{"formula": "diamond-cubic germanium", "sg": "Fd3̄m, #227", "case": "(P_Ge–Fᵢ) defect complex, at the experimental lattice parameters, charge state 0", "xc": "DFT-r2SCAN", "Bader charge of one Ge atom 0.3 Å from the defect center [e]": 0.41, "average net Bader charge of 3 germanium atoms at a distance of 2.5 Å from the defect centre [e]": 0.04, "average net Bader charge of 3 germanium atoms at a distance of 3.9 Å from the defect centre [e]": 0.16, "average net Bader charge of 3 germanium atoms at a distance of 4.1 Å from the defect centre [e]": 0.14, "Bader charge of one Ge atom 4.6 Å from the defect center [e]": 0.00, "average net Bader charge of 3 germanium atoms at a distance of 4.8 Å from the defect centre [e]": 0.04}